| crystal | system | theory | remark | Co 2p3/2 core-level shift with respect to the substrate line [eV] | initial-state contribution to the substrate-referenced cobalt 2p3/2 binding-energy shift [eV] | Co 2p3/2 final-state shift vs. the substrate line [eV] |
|---|---|---|---|---|---|---|
| clean Co(0001) | surface Co atom (bonded to 9 Co; level with the surface's top heavy atom; one of 16 alike) | r²SCAN ΔSCF on r²SCAN+rVV10 geometries | about the mean of a spin-split line | -0.13 | -0.15 | 0.02 |
| clean CoSi2(111) surface with Si–Co–Si trilayer termination | surface Co atom (bonded to 7 Si, and to 2 C of the adsorbate; 0.4 Å below the adsorbate-free surface's top heavy atom) beside intact adsorbed CpH, at a coverage of 0.91/nm² | r²SCAN ΔSCF on r²SCAN+rVV10 geometries | its lab check passed, but had no case like this | -0.10 | 0.01 | -0.11 |